Calculated properties

We ran DFT (r2SCAN) on CaIr₂Al₉ (P6/mmm, #191) and found that its DOS at the Fermi level (SOC included) is 0.14 per eV per atom and its cohesive energy Ec including the spin-orbit interaction is 4.48 eV per atom.

We ran r²SCAN+rVV10 shifted to the HSE06 gap on C₉H₁₆N₃O₅P (P1̄, #2) and found that its refractive index at 589 nm for light polarized at 35° to a is 1.55, its refractive index at 589 nm at 30° to the c axis is 1.75 and its refractive index at 589 nm nearly normal to the ac plane is 1.77.

When TiMoAs₄ (Cm, #8) is calculated with DFT (r2SCAN), the main component Vzz of the EFG tensor at Ti is -2.33 ×10²¹ V/m², the ηQ(Ti) is 0.01, the magnitude of the Ti quadrupole coupling constant is 13.9 MHz, the highest zero-field quadrupole resonance frequency of the Ti nuclei is 2.98 MHz, the main component Vzz of the EFG tensor at Mo is -6.42 ×10²¹ V/m² and the ηQ(Mo) is 0.90.

When Ta3Nb3Ir2 (R32) is calculated with DFT (r2SCAN), the DOS at the Fermi level (SOC included) is 0.41 per eV per atom and the cohesive energy Ec including the spin-orbit interaction is 7.33 eV per atom.

When Mg₂ScNbO₆ (R3, #146) is calculated with DFT (r2SCAN), the rigidity modulus is 89.3 GPa, the E is 228 GPa, the lateral contraction ratio ν is 0.27, the calculated density is 4.28 g cm⁻³, the B is 168 GPa and the universal anisotropy index A^U is 0.11.

When RbK2YI6 (R3) is calculated with r²SCAN+rVV10, the main component Vzz of the EFG tensor at Rb is 1.23 ×10²¹ V/m², the ηQ(Rb) is 0.00, the magnitude of the Rb quadrupole coupling constant is 3.97 MHz, the highest zero-field quadrupole resonance frequency of the Rb nuclei is 1.99 MHz, the main component Vzz of the EFG tensor at Y is -0.34 ×10²¹ V/m² and the ηQ(Y) is 0.00.

When SrScGe (P4/nmm, #129) is calculated with DFT (r2SCAN), the V/N is 28 A^3/atom.

We ran r²SCAN+U on CaMnO3 (Cmcm) and found that its n-type DOS effective mass is 0.93 m0, its effective density of states at the conduction band edge at room temperature is 2.2e+19 cm⁻³, its CB1–CB2 separation within the CBM spin channel is 0.02 eV, its effective mass of holes is 1.5 m0, its valence-band density-of-states effective mass is 2.2 m0 and its NV (300 K) is 8.1e+19 cm⁻³.

When Pd₁₂InGa₃ (P4/mmm, #123) is calculated with DFT (r2SCAN), the ε″ (interband, 3 eV) is 12 and the ε″ (interband, 5 eV) is 5.6.

We ran DFT (r2SCAN) on LaRh₆Ge₃Si (P6̄m2, #187) and found that its plasma frequency is 3.21 eV, its vF,rms is 4.21 ×10⁵ m/s, its product of resistivity and mean free path is 21.8 ×10⁻¹⁶ Ω m², its lowest free-carrier plasma energy is 3.07 eV, its largest principal plasma frequency is 3.46 eV and its ρ × λ (best axis) is 19.6 ×10⁻¹⁶ Ω m².

We ran DFT (r2SCAN) on Sc₆Ga₅Sb (Cmmm, #65) and found that its main component Vzz of the EFG tensor at Sb is -14.8 ×10²¹ V/m², its ηQ(Sb) is 0.24, its magnitude of the Sb quadrupole coupling constant is 194 MHz and its highest zero-field quadrupole resonance frequency of the Sb nuclei is 57.6 MHz.

When CaScPd₂Al₄ (Amm2, #38) is calculated with DFT (r2SCAN), the reflectivity (450 nm) is 54 %, the reflectivity (550 nm) is 54 %, the reflectivity (633 nm) is 55 % and the reflectivity (650 nm) is 55 %.